r²SCAN+rVV10 predicts that PH3 adsorbed on Cu(100) with 0.5 ML Cl in fourfold hollow sites, c(2×2) (non-dissociative adsorption, θ = 0.99 nm⁻²) has a shortest non-bonded adsorbate P to surface Cl distance of 3.56 Å and a largest P-H bond length change upon adsorption of 0.001 Å.